* 4H-silicon carbide, Ni incorporated on the Si sublattice, polytype 4H, Si h-site, defect charge -1, spin 2S = 3: PBEsol (partly with r2SCAN force constants) + T-matrix (remark: not checked against measurements; the defect's scattering is probably a little low; a charged defect's resonance can depend on the cell's size; leaves out scattering by the defect's spin or reorientation; from a small supercell, whose images affect the defect strongly) lowest frequency of resonant phonon scattering, identified from phase shifts, sharp or broad 5.7 THz